Computed values

| Crystal | Space group | Case | Theory | Result |
|---|---|---|---|---|
| MgMoF₆ | C2/m | nanosheet, 1 layer | vdW-DF-C09 | cleavage energy 0.4 J m⁻² |
| Ba₂MgSeO₆(110) surface | Fm-3m | 11.2 Å film | SOGGA | EA 4.2 eV |
| HfTaNbWSi₂ | Cm | - | SCAN+rVV10 | theoretical E_g 0.0 eV |
| KLuO₂(11-20) surface | R-3m | 5.0 Å film | GAM | ionization potential (IP) 3.5 eV |
| Nb₈Cu | Fmmm | - | DFT (PBEsol) | density of states N(E) averaged over approximately E_F ± 0.4 eV 1.035 states/eV per atom |
| CoNi₂Al₂(0001) surface | R-3m | 9.7 Å film | DFT (r2SCAN) | density of states N(E) averaged over approximately E_F ± 0.2 eV 0.676 states/eV per atom; spin polarization near E_F -3.05 %; largest local spin magnetic moment μ_spin 1.274 μ_B |
| Ag₂GeSiS₄ | Pmn2₁ | - | DFT (r2SCAN) | E_form -0.4 eV/atom |
| Hf₆AgSb₂(10-10) surface | P-62m | 6.7 Å film | DFT (r2SCAN) | specific surface energy 1.7 J m⁻² |